DFT results

At the ωB97X-D3(BJ) level, the reactant adduct in the vapor-phase ligand-exchange step ScBr₃ + In(CH₃)₃ → Sc(CH₃)Br₂ + In(CH₃)₂Br (singlet state) shows a In-Br distance (bond that the reaction forms) of 5.58 Å and a In-Br Mayer bond order (bond that the reaction forms) of 0.00.